DFT results

| Compound | Space group | Method | Theoretical band gap [eV] |
|---|---|---|---|
| BaCuTeO₆ | P3̄1m | MS-PBEl | 0.00 |
| BePbHgSe₃ | Cm | B3LYP | 2.13 |